Calculated properties

- H adatom on Ru(0001) precovered with 9.8 NH per nm², supercell area of 1.02 nm²: rev-vdW-DF2 shortest H–Ru bond length between adsorbate and surface 1.81 angstrom